First-principles data

Calculations on Ti2Nb2CN3 (space group P4mm, No. 99) with DFT (r2SCAN) yield an electronic density of states near the Fermi level (within about 0.4 eV) of 0.428 states/eV per atom.
With rVV10, we obtain for an isolated sheet of NaH3O2 (space group Pbca, No. 61) (layer count 2) (remark: doubtful: two programs disagree under rVV10) a me* of 0.59 m₀.
With hybrid DFT (HSE06), we obtain for a (100)-oriented film of BaCaZn (~14 Å thick, indexed on the ordered crystal's axes, outermost Ca replaced by Cd) an electronic density of states near the Fermi level (within about 0.2 eV) of 0.836 states/eV per atom.
Calculations on a Rh_Mg^{0} center in MgRh2PdB (space group P4/mmm, No. 123) (supercell of 30 atoms) with BEEF-vdW yield an electronic density of states near the Fermi level (within about 0.4 eV) of 0.786 states/eV per atom.